DFT results

Crystal, System, Method, Remark, "d(Rh_ads–P_surf), shortest [Å]", "d(Rh_ads–Al_surf), shortest [Å]"
atomic Rh adsorbed on Al/Rh-terminated RhAl(110) precovered with 7.9 P per nm², 1.01 nm² cell, rev-vdW-DF2, the surface itself rearranges; the layer has a lower arrangement that the search missed; the search may have missed a lower arrangement of the layer, 2.31, 2.53